DFT results

- rhombohedral Cd<sub>3</sub>SSe<sub>2</sub> (R3), +3% (0001) biaxial strain, out-of-plane dimension fixed: HSE06@PBE calculated direct band gap 1.391 eV
- hexagonal LuZn<sub>3</sub>PAs<sub>2</sub> (P-6m2), uniaxial strain ε = -1% along [0001]: PBE0@PBE calculated direct band gap 2.355 eV